Simulation summary

When an O atom (bonded to C, and to Si of the surface) of intact adsorbed benzaldehyde on dried a-SiO2 with strained, exposed Si atoms and 1.4 free OH groups per nm² (at a coverage of 0.69/nm²) is calculated with r2SCAN on r2SCAN+rVV10 geometries (remark: one small patch, and a learned potential made the glass; the surface is metastable, as it has a lower form; at best metastable, as a reacted form is lower), the Bader charge on O in the ground state is -1.28 e, the O Bader charge (core-hole state, incl. hole charge) is -0.77 e and the Bader electron gain ΔN of the adsorbate in response to core ionization (overestimates the transferred charge) is 0.16.

We ran r²SCAN on a substitutional As impurity at the O site in α-Al2O3 in R-3c (charge +1, atom: O with 3 Al at 1.87 to 2.16 Å and 1 As at 1.98 Å, 2.0 Å from the defect) and found that its ground-state Bader charge of O is -1.47 e and its change in O Bader charge relative to the perfect crystal is 0.20 e.